Simulation summary

LuIr (P6_3/mmc), uniaxial [0001] strain of +2.4%, laterally clamped by MACE-MPA-0 (machine-learned potential) (remark: doubtful: it relaxed to a cell whose proportions differ from the given one's by over 8%) => ΔE vs. the undeformed cell 7.092 meV per atom, uniaxial stress σ (positive in tension) 4.260 GPa
ZrFeNiSi2 (I-4m2) by PBEsol => DOS near EF (about ±0.2 eV) 0.594 states/eV per atom, GH 108.9 GPa, VRH Young's modulus 275.3 GPa, C11 309.1 GPa, C12 131.9 GPa, C13 133.7 GPa
Hf3VCN2 (I4mm) by r2SCAN => bulk resistivity at room temperature 87.1 uOhm cm
ZrCuSi2 (P4/nmm) by r2SCAN+SOC => DOS near EF (about ±0.2 eV) 0.390 states/eV per atom